r2SCAN+rVV10 predicts that hexafluoroacetylacetone (enol) adsorbed on Si0.5Ge0.5(100)-(2×1), with one Cl on each dimer atom (coverage 0.82 per nm², intact) (remark: one random arrangement of the alloy) has a shortest nonbonded distance from adsorbate C to surface Cl of 3.31 Å.
r2SCAN+rVV10 gives hexafluoroacetylacetone (enol) adsorbed on Si(100)-(2×1), with one Cl on each dimer atom (coverage 0.85 per nm², intact) a shortest nonbonded distance from adsorbate C to surface Cl of 3.34 Å and a largest change in C-F bond length on adsorption of -0.021 Å.